- CaNi(CO3)2 [R-3]: r2SCAN+U+rVV10 atomic volume 10.4 Å³ per atom